According to r²SCAN, TlBa2AgTe4 (I-42m, #121) has a volume per atom of 34.0 Å³ per atom.

According to GW (G0W0@r2SCAN), AgBSe2 (I-42d, #122) has a computed energy band gap of 2.83 eV.

According to r2SCAN+rVV10, Tl2BaTe2 (P-3m1, #164) has a computed energy band gap of 1.61 eV.

At the Boltzmann equation in PET-MAD, on a structure that the potential relaxed and DFT didn't level, Na5BiMo4O16 (I4_1/a, #88) (temperature: 300) shows a MLIP-BTE ⟨κ_lat⟩ at 300 K of 1.02 W/m-K, a MLIP-BTE lattice thermal conductivity κ_L in the best-conducting direction at 300 K of 1.03 W/m-K, a κ_L along the lowest-κ direction at 300 K (MLIP, BTE) of 1.00 W/m-K, a max/min LTC anisotropy at 300 K (MLIP-BTE) of 1.04, an average isotopically pure lattice thermal conductivity at 300 K (BTE, machine-learning potential) of 1.03 W/m-K and a MLIP-predicted mean relative line width of the phonon modes at 300 K from the Peierls-Boltzmann equation of 5.0 %.

At the r2SCAN with independent particles and r2SCAN's gap, where absorption reaches 1 per μm level, AlSiTe3 (R-3) (remark: by direct transitions alone, 0.24 eV above the indirect gap) shows a threshold energy hν for an absorption coefficient of 1 per micron of 1.83 eV.

At the r2SCAN, Reuss's bound at 300 K level, Li2Si2O5 (Ccc2, #37) shows a B_R (300 K, r2SCAN) of 77 GPa.

At the r²SCAN level, Sc2IrPd (Fm-3m, #225) shows a total magnetic moment per atom of 0.00 μB per atom.

At the r²SCAN level, BaAuPb3 (P4/nmm, #129) shows a crystallographic density D_x of 9.89 g/cm^3, an energy relative to competing phases of 24 meV per atom, a cohesive energy per atom of 3.23 eV per atom and a N(E_F) of 0.45 per eV per atom.